Relaxed structures from a DFT study of the reaction (O)2Si(OEt)2* + H2O → (O)2Si(OH)(OEt)* + EtOH (co-reactant's ligand exchange; following O-H* + Si(OEt)4 → O-Si(OEt)3* + EtOH and then O-H* + O-Si(OEt)3* → (O)2Si(OEt)2* + EtOH; the grafted Si is bonded to two O of the surface) on amorphous SiO2 with 4.1 OH per nm²

They can include metastable forms, forms that only their symmetry keeps from distorting, and reference structures, such as a clean host or a free molecule. Many lattices were held, and may come from another functional. Learned potentials proposed many of the starting structures, and made any amorphous part.

A slab (4 C, 22 H, 63 O and 30 Si atoms), relaxed in r2SCAN+rVV10 with the first 34 atoms held:
119
Lattice="12.0481 0 0 -0.1842 12.0409 0 0 0 27.5" pbc="T T F"
H 6.495 8.504 6
H 1.397 2.37 6.221
H 5.891 4.253 6.189
H 11.44 11.547 6.235
O 0.269 11.591 6.618
O 0.771 2.226 6.933
O 8.161 3.645 7.092
H 10.633 4.226 7.212
Si 6.606 3.958 7.436
Si 6.571 8.685 7.449
Si 0.771 0.764 7.654
O 7.192 10.182 7.743
H 2.94 4.14 7.884
Si 9.444 3.98 8.027
O 5.941 2.668 8.148
O 7.549 7.546 8.092
O 5.076 8.57 8.086
O 2.237 0.405 8.21
O 6.488 5.182 8.481
O 9.145 0.083 8.704
O 11.695 0.874 8.784
O 9.067 5.368 8.81
O 3.884 10.753 8.875
O 9.703 2.679 8.951
Si 7.654 6.183 8.968
Si 7.948 10.878 9
Si 3.326 0.06 9.347
Si 10.2 1.178 9.301
Si 4.285 9.267 9.312
O 8.806 9.659 9.647
O 2.968 8.441 9.835
O 6.863 11.426 10.101
O 5.329 9.28 10.562
O 2.308 11.819 10.685
Si 2.994 4.283 9.332
O 2.973 5.88 9.471
O 4.472 1.163 9.657
Si 5.355 2.52 9.663
O 4.375 3.752 9.985
O 1.793 3.554 10.142
O 7.325 6.411 10.54
Si 2.836 7.023 10.572
O 6.527 2.624 10.792
O 10.349 1.102 10.902
Si 9.192 9.479 11.221
O 1.388 6.84 11.281
O 10.668 10.017 11.531
O 11.737 3.286 11.577
O 4.129 7.022 11.569
O 9.035 3.198 11.739
Si 1.311 3.311 11.682
O 8.995 7.963 11.721
Si 7.101 11.496 11.703
Si 10.446 2.381 11.904
Si 4.955 8.393 11.907
O 7.953 0.869 12.047
Si 7.608 2.446 11.985
Si 7.654 7.077 11.967
Si 2.016 0.287 12.144
O 8.168 10.364 12.11
O 1.969 1.915 12.212
O 0.335 11.798 12.394
O 6.4 7.98 12.498
O 1.748 4.612 12.575
Si 1.197 6.131 12.736
O 5.852 11.316 12.714
Si 11.417 10.6 12.842
O 3.967 9.247 12.853
O 7.948 6.036 13.176
O 2.772 11.618 13.265
O 10.65 1.843 13.398
O 11.733 6.116 13.353
O 0.207 9.331 13.396
O 7.119 2.796 13.489
O 1.967 7.191 13.713
O 10.364 11.259 13.918
Si 3.371 10.274 13.956
Si 1.174 8.463 14.374
H 8.003 10.401 14.436
Si 5.943 11.279 14.365
Si 10.258 0.731 14.492
Si 8.287 6.467 14.712
O 9.726 7.245 14.69
Si 7.324 1.884 14.84
Si 11.209 6.616 14.817
O 6.191 0.742 14.914
O 8.705 1.003 14.855
O 2.285 9.505 14.891
O 7.14 10.283 14.854
O 4.578 10.664 14.94
O 1.051 3.11 15.021
H 7.03 8.302 15.148
H 0.675 2.255 15.268
H 0.448 3.752 15.416
O 7.154 7.371 15.4
O 0.161 7.75 15.432
O 8.522 5.147 15.659
O 11.179 0.928 15.811
O 11.123 5.341 15.828
H 7.399 3.752 15.986
O 7.144 2.826 16.126
H 10.885 1.673 16.363
Si 9.802 4.898 16.684
O 9.962 3.341 17.107
H 8.939 0.895 17.633
H 10.076 7.723 17.612
H 8.343 7.335 17.664
O 9.615 5.743 18.041
C 9.309 7.146 18.143
C 9.346 2.884 18.354
H 8.297 3.189 18.355
H 10.498 1.059 18.476
C 9.455 1.387 18.46
H 9.86 3.383 19.179
H 8.988 1.065 19.394
C 9.273 7.525 19.602
H 9.01 8.58 19.704
H 8.528 6.93 20.134
H 10.247 7.362 20.068

A slab (4 C, 22 H, 63 O and 30 Si atoms), relaxed in r2SCAN+rVV10 with the first 34 atoms held:
119
Lattice="12.0481 0 0 -0.1842 12.0409 0 0 0 27.5" pbc="T T F"
H 6.495 8.504 6
H 1.397 2.37 6.221
H 5.891 4.253 6.189
H 11.44 11.547 6.235
O 0.269 11.591 6.618
O 0.771 2.226 6.933
O 8.161 3.645 7.092
H 10.633 4.226 7.212
Si 6.606 3.958 7.436
Si 6.571 8.685 7.449
Si 0.771 0.764 7.654
O 7.192 10.182 7.743
H 2.94 4.14 7.884
Si 9.444 3.98 8.027
O 5.941 2.668 8.148
O 7.549 7.546 8.092
O 5.076 8.57 8.086
O 2.237 0.405 8.21
O 6.488 5.182 8.481
O 9.145 0.083 8.704
O 11.695 0.874 8.784
O 9.067 5.368 8.81
O 3.884 10.753 8.875
O 9.703 2.679 8.951
Si 7.654 6.183 8.968
Si 7.948 10.878 9
Si 3.326 0.06 9.347
Si 10.2 1.178 9.301
Si 4.285 9.267 9.312
O 8.806 9.659 9.647
O 2.968 8.441 9.835
O 6.863 11.426 10.101
O 5.329 9.28 10.562
O 2.308 11.819 10.685
Si 3.018 4.316 9.331
O 3.054 5.911 9.451
O 4.472 1.161 9.657
Si 5.357 2.514 9.658
O 4.375 3.74 9.992
O 1.797 3.674 10.182
O 7.334 6.437 10.531
Si 2.865 7.025 10.576
O 6.544 2.622 10.761
O 10.334 1.094 10.903
Si 9.18 9.477 11.22
O 1.418 6.795 11.268
O 11.721 3.277 11.541
O 10.653 10.054 11.458
O 4.137 7.036 11.595
O 9.041 3.191 11.746
Si 1.283 3.36 11.688
Si 7.093 11.505 11.704
O 9.012 7.966 11.752
Si 10.444 2.368 11.91
Si 4.991 8.394 11.925
Si 7.606 2.454 11.968
Si 7.7 7.031 11.984
Si 2.001 0.331 12.123
O 7.95 0.876 12.051
O 8.138 10.346 12.108
O 1.982 1.972 12.21
O 0.287 11.923 12.324
O 6.42 7.904 12.535
O 1.596 4.622 12.701
Si 1.11 6.191 12.745
Si 11.404 10.682 12.742
O 5.836 11.344 12.704
O 4.015 9.265 12.875
O 8.044 5.866 13.054
O 0.321 9.476 13.215
O 2.74 11.644 13.242
O 11.623 6.32 13.269
O 10.7 1.848 13.408
O 7.069 2.856 13.438
O 1.885 7.238 13.737
O 10.294 11.266 13.802
Si 3.38 10.316 13.942
Si 1.13 8.588 14.302
H 7.888 10.242 14.265
Si 10.202 0.713 14.447
Si 5.941 11.345 14.361
Si 8.563 5.769 14.6
O 8.671 1.107 14.805
Si 7.277 1.976 14.81
Si 11.186 6.748 14.811
O 9.585 7.033 14.798
O 6.154 0.821 14.879
O 2.284 9.554 14.869
O 7.159 10.417 14.872
O 4.559 10.751 14.935
O 9.367 4.435 15.081
H 6.522 6.369 15.348
O -0.024 8.058 15.305
O 7.269 5.814 15.59
H 0.459 3.657 15.728
O 11.06 0.776 15.823
O 11.528 5.566 15.819
H 11.59 1.611 15.916
H 7.125 3.875 15.99
O 6.985 2.92 16.074
O 11.759 3.21 16.137
Si 10.502 4.313 16.338
H 10.027 1.89 16.758
O 9.619 2.741 17.033
H 10.288 7.025 17.506
H 7.734 0.91 17.679
O 10.011 4.973 17.754
C 8.959 2.566 18.322
H 8.139 3.279 18.338
H 0.419 6.062 18.26
C 10.322 6.258 18.289
H 9.305 0.432 18.363
C 8.477 1.143 18.443
C 11.669 6.259 18.978
H 9.522 6.486 19.001
H 9.676 2.828 19.103
H 8.012 1.005 19.422
H 11.856 7.233 19.44
H 11.7 5.495 19.759

A slab (4 C, 22 H, 63 O and 30 Si atoms), relaxed in r2SCAN+rVV10 with the first 34 atoms held:
119
Lattice="12.0481 0 0 -0.1842 12.0409 0 0 0 27.5" pbc="T T F"
H 6.495 8.504 6
H 1.397 2.37 6.221
H 5.891 4.253 6.189
H 11.44 11.547 6.235
O 0.269 11.591 6.618
O 0.771 2.226 6.933
O 8.161 3.645 7.092
H 10.633 4.226 7.212
Si 6.606 3.958 7.436
Si 6.571 8.685 7.449
Si 0.771 0.764 7.654
O 7.192 10.182 7.743
H 2.94 4.14 7.884
Si 9.444 3.98 8.027
O 5.941 2.668 8.148
O 7.549 7.546 8.092
O 5.076 8.57 8.086
O 2.237 0.405 8.21
O 6.488 5.182 8.481
O 9.145 0.083 8.704
O 11.695 0.874 8.784
O 9.067 5.368 8.81
O 3.884 10.753 8.875
O 9.703 2.679 8.951
Si 7.654 6.183 8.968
Si 7.948 10.878 9
Si 3.326 0.06 9.347
Si 10.2 1.178 9.301
Si 4.285 9.267 9.312
O 8.806 9.659 9.647
O 2.968 8.441 9.835
O 6.863 11.426 10.101
O 5.329 9.28 10.562
O 2.308 11.819 10.685
Si 3.014 4.299 9.328
O 3.015 5.896 9.454
O 4.471 1.164 9.659
Si 5.361 2.516 9.664
O 4.383 3.749 9.989
O 1.805 3.603 10.155
O 7.326 6.411 10.542
Si 2.852 7.02 10.571
O 6.535 2.623 10.788
O 10.349 1.099 10.903
Si 9.195 9.475 11.218
O 1.409 6.79 11.277
O 11.73 3.288 11.543
O 10.674 10.015 11.506
O 4.137 7.026 11.576
Si 1.299 3.323 11.672
O 9 7.96 11.718
Si 7.106 11.494 11.702
O 9.04 3.191 11.759
Si 10.452 2.376 11.907
Si 4.962 8.399 11.911
O 7.961 0.867 12.038
Si 7.609 2.442 11.99
Si 7.66 7.073 11.972
Si 2.012 0.294 12.141
O 8.172 10.36 12.108
O 1.957 1.928 12.214
O 0.329 11.812 12.377
O 6.407 7.983 12.5
O 1.691 4.585 12.648
O 5.859 11.316 12.715
Si 1.182 6.135 12.751
O 3.969 9.258 12.847
Si 11.417 10.606 12.816
O 7.952 6.035 13.181
O 11.715 6.169 13.347
O 2.774 11.634 13.262
O 10.714 1.856 13.403
O 0.231 9.35 13.357
O 7.103 2.789 13.486
O 1.964 7.2 13.713
O 10.347 11.253 13.881
Si 3.377 10.287 13.95
Si 1.176 8.486 14.359
H 8.002 10.368 14.4
Si 5.956 11.275 14.365
Si 10.277 0.733 14.473
Si 8.3 6.449 14.724
O 9.711 7.276 14.685
O 8.717 1.009 14.802
Si 7.332 1.886 14.842
Si 11.202 6.661 14.827
O 7.15 10.271 14.847
O 6.207 0.733 14.922
O 2.287 9.523 14.882
O 4.584 10.668 14.936
H 7.019 8.257 15.167
O 7.155 7.332 15.427
O 0.147 7.814 15.42
O 8.564 5.126 15.647
O 11.187 0.98 15.784
O 11.159 5.41 15.842
O 7.13 2.808 16.133
H 7.463 3.715 16.054
H 10.62 2.616 16.425
H 11.021 0.365 16.547
Si 9.868 4.797 16.635
O 10.035 3.233 16.901
H 7.96 0.012 17.089
H 9.796 8.137 17.198
H 10.142 10.547 17.764
O 10.321 11.493 17.822
H 7.927 6.647 17.858
O 9.634 5.486 18.069
C 7.901 11.775 18.136
H 7.696 10.704 18.233
C 9.629 7.917 18.258
C 8.858 6.624 18.436
H 9.662 1.153 18.521
C 9.474 0.081 18.616
H 7.338 0.275 18.723
H 9.049 8.738 18.694
H 10.596 7.863 18.763
H 8.598 6.484 19.489
H 9.435 11.838 19.665

A slab (4 C, 22 H, 63 O and 30 Si atoms), relaxed in r2SCAN+rVV10 with the first 34 atoms held:
119
Lattice="12.0481 0 0 -0.1842 12.0409 0 0 0 27.5" pbc="T T F"
H 6.495 8.504 6
H 1.397 2.37 6.221
H 5.891 4.253 6.189
H 11.44 11.547 6.235
O 0.269 11.591 6.618
O 0.771 2.226 6.933
O 8.161 3.645 7.092
H 10.633 4.226 7.212
Si 6.606 3.958 7.436
Si 6.571 8.685 7.449
Si 0.771 0.764 7.654
O 7.192 10.182 7.743
H 2.94 4.14 7.884
Si 9.444 3.98 8.027
O 5.941 2.668 8.148
O 7.549 7.546 8.092
O 5.076 8.57 8.086
O 2.237 0.405 8.21
O 6.488 5.182 8.481
O 9.145 0.083 8.704
O 11.695 0.874 8.784
O 9.067 5.368 8.81
O 3.884 10.753 8.875
O 9.703 2.679 8.951
Si 7.654 6.183 8.968
Si 7.948 10.878 9
Si 3.326 0.06 9.347
Si 10.2 1.178 9.301
Si 4.285 9.267 9.312
O 8.806 9.659 9.647
O 2.968 8.441 9.835
O 6.863 11.426 10.101
O 5.329 9.28 10.562
O 2.308 11.819 10.685
Si 3.028 4.304 9.329
O 3.035 5.901 9.452
O 4.47 1.165 9.659
Si 5.369 2.512 9.67
O 4.394 3.75 9.991
O 1.819 3.622 10.17
O 7.317 6.41 10.538
Si 2.86 7.019 10.574
O 6.531 2.609 10.81
O 10.353 1.094 10.901
Si 9.202 9.47 11.213
O 1.419 6.762 11.282
O 11.729 3.288 11.527
O 10.686 9.999 11.496
O 4.137 7.033 11.585
O 9.043 3.189 11.735
Si 1.294 3.322 11.672
O 9.006 7.951 11.702
Si 7.115 11.488 11.704
Si 10.452 2.373 11.901
Si 4.964 8.407 11.914
O 7.976 0.857 12.05
Si 7.624 2.432 12
Si 7.657 7.082 11.96
Si 2.009 0.289 12.142
O 8.175 10.348 12.101
O 1.95 1.929 12.226
O 0.328 11.807 12.375
O 6.411 7.996 12.492
O 1.672 4.566 12.689
O 5.87 11.317 12.72
Si 1.179 6.132 12.763
O 3.974 9.268 12.85
Si 11.41 10.602 12.813
O 7.942 6.05 13.175
O 2.777 11.641 13.264
O 10.712 1.862 13.394
O 11.712 6.163 13.363
O 0.238 9.351 13.355
O 7.17 2.777 13.514
O 1.961 7.199 13.719
O 10.318 11.246 13.846
Si 3.388 10.298 13.956
Si 1.181 8.496 14.363
Si 5.981 11.278 14.371
Si 10.355 0.725 14.493
H 8.051 10.42 14.499
Si 8.271 6.514 14.706
O 9.7 7.315 14.662
Si 11.181 6.694 14.823
O 7.163 10.26 14.849
O 6.279 0.729 14.932
O 8.806 1.012 14.892
Si 7.415 1.874 14.872
H 1.383 3.192 14.925
O 2.3 9.525 14.883
O 4.598 10.689 14.935
H 7.048 8.363 15.156
O 7.134 7.419 15.381
O 0.148 7.82 15.42
O 8.506 5.199 15.646
O 11.386 0.79 15.714
O 0.858 3.035 15.718
H 11.915 1.619 15.792
H 0.272 3.803 15.795
O 11.103 5.447 15.856
H 7.408 3.756 15.998
O 7.191 2.823 16.146
Si 9.783 4.867 16.647
O 10.065 3.298 16.788
H 9.879 8.12 17.214
H 9.564 1.475 17.538
H 7.876 6.74 17.812
C 9.746 2.476 17.934
O 9.537 5.524 18.092
C 9.606 7.955 18.26
H 11.811 2.129 18.43
H 8.823 2.839 18.394
C 8.781 6.701 18.428
H 9.028 8.823 18.589
C 10.895 2.479 18.912
H 10.522 7.9 18.852
H 11.063 3.483 19.308
H 8.477 6.571 19.47
H 10.669 1.813 19.749

A slab (4 C, 22 H, 63 O and 30 Si atoms), relaxed in r2SCAN+rVV10 with the first 34 atoms held:
119
Lattice="12.0481 0 0 -0.1842 12.0409 0 0 0 27.5" pbc="T T F"
H 6.495 8.504 6
H 1.397 2.37 6.221
H 5.891 4.253 6.189
H 11.44 11.547 6.235
O 0.269 11.591 6.618
O 0.771 2.226 6.933
O 8.161 3.645 7.092
H 10.633 4.226 7.212
Si 6.606 3.958 7.436
Si 6.571 8.685 7.449
Si 0.771 0.764 7.654
O 7.192 10.182 7.743
H 2.94 4.14 7.884
Si 9.444 3.98 8.027
O 5.941 2.668 8.148
O 7.549 7.546 8.092
O 5.076 8.57 8.086
O 2.237 0.405 8.21
O 6.488 5.182 8.481
O 9.145 0.083 8.704
O 11.695 0.874 8.784
O 9.067 5.368 8.81
O 3.884 10.753 8.875
O 9.703 2.679 8.951
Si 7.654 6.183 8.968
Si 7.948 10.878 9
Si 3.326 0.06 9.347
Si 10.2 1.178 9.301
Si 4.285 9.267 9.312
O 8.806 9.659 9.647
O 2.968 8.441 9.835
O 6.863 11.426 10.101
O 5.329 9.28 10.562
O 2.308 11.819 10.685
Si 3.009 4.298 9.33
O 3.006 5.894 9.46
O 4.47 1.164 9.657
Si 5.361 2.517 9.667
O 4.38 3.75 9.989
O 1.8 3.598 10.154
O 7.314 6.418 10.534
Si 2.847 7.021 10.575
O 6.521 2.62 10.808
O 10.34 1.097 10.903
Si 9.204 9.48 11.216
O 1.407 6.792 11.287
O 11.724 3.282 11.548
O 10.682 10.014 11.514
O 4.137 7.025 11.578
Si 1.293 3.319 11.672
O 9.003 7.961 11.705
Si 7.107 11.487 11.704
O 9.027 3.187 11.751
Si 10.44 2.373 11.908
Si 4.961 8.402 11.911
Si 7.6 2.439 12.009
Si 7.661 7.084 11.957
Si 2.013 0.291 12.143
O 7.945 0.862 12.067
O 8.182 10.362 12.104
O 1.959 1.927 12.214
O 0.333 11.809 12.384
O 6.405 7.982 12.5
O 1.696 4.581 12.647
O 5.858 11.279 12.708
Si 1.181 6.131 12.76
O 3.964 9.252 12.849
Si 11.419 10.605 12.829
O 7.955 6.03 13.149
O 2.78 11.633 13.261
O 10.685 1.853 13.4
O 11.721 6.152 13.368
O 0.235 9.347 13.366
O 7.113 2.794 13.513
O 1.968 7.195 13.721
O 10.352 11.256 13.892
Si 3.38 10.287 13.954
Si 1.179 8.483 14.37
Si 5.969 11.259 14.359
Si 10.31 0.732 14.502
H 8.038 10.398 14.505
H 5.307 4.751 14.601
Si 8.327 6.436 14.686
O 9.719 7.292 14.658
Si 11.202 6.658 14.843
O 6.245 0.723 14.883
O 8.762 1.029 14.89
Si 7.37 1.885 14.873
O 2.295 9.519 14.887
O 7.15 10.246 14.855
O 4.593 10.664 14.934
H 7.04 8.246 15.165
O 7.142 7.301 15.378
O 0.156 7.804 15.43
O 5.507 4.897 15.533
O 8.589 5.12 15.582
H 5.777 5.827 15.588
O 11.291 0.854 15.773
O 11.14 5.417 15.871
H 6.671 3.624 16.032
H 11.23 1.731 16.191
O 7.201 2.807 16.167
Si 9.826 4.778 16.607
O 10.137 3.203 16.809
H 9.635 8.029 17.204
H 9.288 1.498 17.561
H 7.779 6.472 17.83
C 9.626 2.46 17.95
O 9.54 5.4 18.065
C 9.405 7.828 18.254
H 8.759 2.978 18.362
C 8.697 6.503 18.425
H 11.577 1.768 18.561
H 8.764 8.638 18.612
H 10.338 7.844 18.82
C 10.716 2.296 18.979
H 11.045 3.27 19.348
H 8.426 6.343 19.472
H 10.342 1.715 19.827

A slab (4 C, 22 H, 63 O and 30 Si atoms), relaxed in r2SCAN+rVV10 with the first 34 atoms held:
119
Lattice="12.0481 0 0 -0.1842 12.0409 0 0 0 27.5" pbc="T T F"
H 6.495 8.504 6
H 1.397 2.37 6.221
H 5.891 4.253 6.189
H 11.44 11.547 6.235
O 0.269 11.591 6.618
O 0.771 2.226 6.933
O 8.161 3.645 7.092
H 10.633 4.226 7.212
Si 6.606 3.958 7.436
Si 6.571 8.685 7.449
Si 0.771 0.764 7.654
O 7.192 10.182 7.743
H 2.94 4.14 7.884
Si 9.444 3.98 8.027
O 5.941 2.668 8.148
O 7.549 7.546 8.092
O 5.076 8.57 8.086
O 2.237 0.405 8.21
O 6.488 5.182 8.481
O 9.145 0.083 8.704
O 11.695 0.874 8.784
O 9.067 5.368 8.81
O 3.884 10.753 8.875
O 9.703 2.679 8.951
Si 7.654 6.183 8.968
Si 7.948 10.878 9
Si 3.326 0.06 9.347
Si 10.2 1.178 9.301
Si 4.285 9.267 9.312
O 8.806 9.659 9.647
O 2.968 8.441 9.835
O 6.863 11.426 10.101
O 5.329 9.28 10.562
O 2.308 11.819 10.685
Si 3.027 4.303 9.329
O 3.038 5.9 9.45
O 4.47 1.164 9.659
Si 5.368 2.512 9.669
O 4.392 3.748 9.991
O 1.817 3.624 10.17
O 7.32 6.409 10.54
Si 2.861 7.019 10.57
O 6.531 2.609 10.806
O 10.355 1.097 10.901
Si 9.199 9.47 11.214
O 1.418 6.766 11.274
O 11.728 3.292 11.53
O 10.682 10.002 11.497
O 4.136 7.032 11.585
O 9.041 3.192 11.734
Si 1.293 3.325 11.674
O 9.005 7.952 11.707
Si 7.115 11.489 11.704
Si 10.45 2.377 11.9
Si 4.964 8.406 11.914
O 7.977 0.857 12.046
Si 7.622 2.432 11.997
Si 7.658 7.078 11.965
Si 2.008 0.291 12.14
O 8.172 10.347 12.101
O 1.95 1.931 12.226
O 0.326 11.812 12.375
O 6.41 7.991 12.495
O 1.672 4.573 12.685
O 5.869 11.318 12.721
Si 1.177 6.137 12.754
O 3.972 9.268 12.847
Si 11.406 10.608 12.813
O 7.943 6.047 13.182
O 11.709 6.174 13.348
O 2.774 11.644 13.265
O 10.706 1.868 13.395
O 0.233 9.356 13.356
O 7.161 2.778 13.507
O 1.959 7.203 13.712
O 10.313 11.252 13.845
Si 3.386 10.299 13.953
Si 1.179 8.499 14.358
Si 5.978 11.279 14.372
Si 10.341 0.731 14.491
H 8.049 10.425 14.511
Si 8.275 6.502 14.716
O 9.699 7.309 14.671
Si 11.185 6.694 14.814
O 6.266 0.73 14.931
O 8.791 1.019 14.881
Si 7.398 1.88 14.87
O 2.297 9.527 14.88
O 7.159 10.261 14.854
O 4.595 10.686 14.934
H 1.461 3.143 15.07
H 7.044 8.344 15.166
O 7.137 7.403 15.397
O 0.149 7.82 15.416
O 11.365 0.798 15.718
H 0.259 3.851 15.727
O 8.522 5.19 15.663
H 11.888 1.631 15.798
O 0.805 3.05 15.769
O 11.12 5.433 15.831
H 7.439 3.744 16.032
O 7.148 2.826 16.137
Si 9.804 4.899 16.667
O 10.01 3.328 16.881
H 9.87 8.252 17.175
H 9.266 0.84 17.601
H 7.935 6.824 17.849
H 11.283 2.225 18.043
C 10.283 2.657 18.133
O 9.629 5.643 18.077
C 9.656 8.074 18.232
C 9.254 1.588 18.397
C 8.862 6.805 18.433
H 8.252 2.014 18.46
H 9.084 8.929 18.603
H 10.603 8.026 18.774
H 10.294 3.399 18.937
H 9.488 1.092 19.343
H 8.598 6.675 19.485

A slab (4 C, 22 H, 63 O and 30 Si atoms), relaxed in r2SCAN+rVV10 with the first 34 atoms held:
119
Lattice="12.0481 0 0 -0.1842 12.0409 0 0 0 27.5" pbc="T T F"
H 6.495 8.504 6
H 1.397 2.37 6.221
H 5.891 4.253 6.189
H 11.44 11.547 6.236
O 0.269 11.59 6.618
O 0.771 2.226 6.933
O 8.161 3.645 7.092
H 10.634 4.226 7.212
Si 6.606 3.958 7.436
Si 6.571 8.685 7.449
Si 0.771 0.764 7.654
O 7.192 10.182 7.744
H 2.94 4.14 7.884
Si 9.444 3.98 8.027
O 5.941 2.668 8.148
O 7.549 7.546 8.092
O 5.076 8.57 8.086
O 2.237 0.405 8.21
O 6.488 5.182 8.481
O 9.145 0.083 8.704
O 11.695 0.874 8.784
O 9.067 5.368 8.81
O 3.884 10.753 8.875
O 9.703 2.679 8.951
Si 7.654 6.183 8.968
Si 7.948 10.878 9
Si 3.326 0.06 9.346
Si 10.2 1.178 9.301
Si 4.285 9.267 9.312
O 8.806 9.659 9.647
O 2.968 8.441 9.835
O 6.863 11.426 10.101
O 5.329 9.28 10.562
O 2.308 11.819 10.685
Si 3.01 4.296 9.33
O 3.002 5.893 9.462
O 4.471 1.165 9.659
Si 5.362 2.517 9.67
O 4.38 3.75 9.989
O 1.801 3.596 10.157
O 7.31 6.421 10.531
Si 2.85 7.021 10.576
O 6.518 2.62 10.817
O 10.339 1.094 10.902
Si 9.203 9.479 11.215
O 1.41 6.795 11.292
O 11.724 3.279 11.549
O 10.685 10.006 11.511
O 4.139 7.025 11.577
O 9.027 3.186 11.75
Si 1.292 3.316 11.673
O 9.002 7.961 11.704
Si 7.107 11.487 11.704
Si 10.437 2.371 11.908
Si 4.963 8.401 11.911
Si 7.6 2.441 12.018
Si 7.659 7.083 11.954
Si 2.012 0.289 12.142
O 7.942 0.862 12.069
O 8.185 10.363 12.104
O 1.956 1.924 12.218
O 0.331 11.805 12.381
O 6.407 7.983 12.502
O 1.692 4.577 12.65
O 5.858 11.276 12.708
Si 1.182 6.128 12.761
Si 11.421 10.597 12.825
O 3.964 9.248 12.851
O 7.961 6.022 13.136
O 2.775 11.628 13.263
O 10.682 1.846 13.399
O 11.72 6.153 13.365
O 0.24 9.34 13.362
O 7.137 2.792 13.53
O 1.969 7.185 13.731
O 10.356 11.245 13.89
Si 3.378 10.284 13.954
Si 1.178 8.479 14.371
Si 5.968 11.256 14.359
Si 10.313 0.72 14.499
H 8.032 10.39 14.519
Si 8.331 6.409 14.673
O 9.714 7.278 14.664
Si 11.201 6.653 14.841
O 6.245 0.72 14.882
O 8.766 1.008 14.893
Si 7.379 1.877 14.882
O 2.296 9.512 14.89
O 7.141 10.236 14.859
O 4.589 10.667 14.935
H 7.018 8.196 15.168
O 7.143 7.256 15.387
O 0.152 7.801 15.431
O 8.597 5.084 15.559
O 11.303 0.843 15.764
O 11.145 5.408 15.868
H 4.745 4.902 16.01
H 5.945 5.874 16.019
H 11.244 1.72 16.18
O 7.231 2.76 16.202
H 6.712 3.593 16.175
O 5.657 4.991 16.304
Si 9.832 4.754 16.593
O 10.162 3.183 16.799
H 9.65 7.997 17.223
H 9.34 1.466 17.552
H 7.773 6.439 17.814
C 9.657 2.436 17.941
O 9.532 5.366 18.052
H 8.778 2.94 18.343
C 9.4 7.789 18.267
C 8.687 6.464 18.416
H 11.619 1.787 18.568
H 8.755 8.599 18.62
H 10.323 7.799 18.851
C 10.743 2.296 18.98
H 11.047 3.276 19.354
H 8.405 6.293 19.459
H 10.374 1.703 19.821

A slab (4 C, 20 H, 62 O and 30 Si atoms), relaxed in r2SCAN+rVV10 with the first 34 atoms held:
116
Lattice="12.0481 0 0 -0.1842 12.0409 0 0 0 27.5" pbc="T T F"
H 6.495 8.504 6
H 1.397 2.37 6.221
H 5.891 4.253 6.189
H 11.44 11.547 6.236
O 0.269 11.59 6.618
O 0.771 2.226 6.933
O 8.161 3.645 7.092
H 10.634 4.226 7.212
Si 6.606 3.958 7.436
Si 6.571 8.685 7.449
Si 0.771 0.764 7.654
O 7.192 10.182 7.744
H 2.94 4.14 7.884
Si 9.444 3.98 8.027
O 5.941 2.668 8.148
O 7.549 7.546 8.092
O 5.076 8.57 8.086
O 2.237 0.405 8.21
O 6.488 5.182 8.481
O 9.145 0.083 8.704
O 11.695 0.874 8.784
O 9.067 5.368 8.81
O 3.884 10.753 8.875
O 9.703 2.679 8.951
Si 7.654 6.183 8.968
Si 7.948 10.878 9
Si 3.326 0.06 9.346
Si 10.2 1.178 9.301
Si 4.285 9.267 9.312
O 8.806 9.659 9.647
O 2.968 8.441 9.835
O 6.863 11.426 10.101
O 5.329 9.28 10.562
O 2.308 11.819 10.685
Si 3.013 4.298 9.329
O 3.009 5.895 9.458
O 4.47 1.164 9.659
Si 5.36 2.517 9.665
O 4.382 3.75 9.989
O 1.805 3.598 10.154
O 7.322 6.412 10.539
Si 2.85 7.021 10.574
O 6.529 2.62 10.795
O 10.349 1.097 10.902
Si 9.197 9.477 11.218
O 1.408 6.791 11.284
O 11.73 3.285 11.546
O 10.675 10.013 11.516
O 4.135 7.028 11.579
O 9.039 3.194 11.739
Si 1.299 3.319 11.672
O 9 7.96 11.712
Si 7.108 11.493 11.704
Si 10.448 2.376 11.903
Si 4.962 8.401 11.912
O 7.961 0.866 12.046
Si 7.613 2.442 11.988
Si 7.658 7.079 11.965
Si 2.012 0.291 12.142
O 8.174 10.36 12.107
O 1.957 1.925 12.216
O 0.331 11.807 12.38
O 6.407 7.987 12.498
O 1.696 4.581 12.648
O 5.862 11.316 12.718
Si 1.185 6.13 12.756
Si 11.418 10.603 12.827
O 3.971 9.259 12.85
O 7.948 6.04 13.174
O 2.774 11.632 13.263
O 10.688 1.857 13.399
O 11.721 6.151 13.36
O 0.231 9.344 13.368
O 7.131 2.793 13.493
O 1.966 7.195 13.718
O 10.357 11.256 13.895
Si 3.379 10.288 13.954
Si 1.179 8.482 14.368
Si 5.961 11.281 14.369
Si 10.3 0.732 14.492
H 8.03 10.421 14.496
Si 8.292 6.475 14.71
O 9.715 7.28 14.674
Si 7.358 1.886 14.846
Si 11.2 6.657 14.831
O 6.225 0.741 14.919
O 8.744 1.015 14.854
O 2.293 9.517 14.887
O 7.147 10.275 14.862
O 4.586 10.678 14.937
H 7.039 8.301 15.167
O 7.153 7.366 15.407
O 0.155 7.796 15.427
O 8.535 5.148 15.64
O 11.252 0.868 15.786
O 11.126 5.409 15.857
H 7.402 3.763 15.976
O 7.161 2.835 16.124
H 11.185 1.745 16.198
Si 9.823 4.828 16.639
O 10.08 3.244 16.845
H 9.741 8.103 17.206
H 9.219 1.539 17.574
H 7.835 6.608 17.826
C 9.561 2.494 17.977
O 9.563 5.484 18.084
C 9.498 7.918 18.255
H 8.694 3.014 18.392
C 8.748 6.617 18.43
H 11.509 1.794 18.585
H 8.879 8.75 18.602
H 10.426 7.911 18.83
C 10.645 2.311 19.01
H 10.969 3.276 19.404
H 8.466 6.469 19.476
H 10.265 1.707 19.839
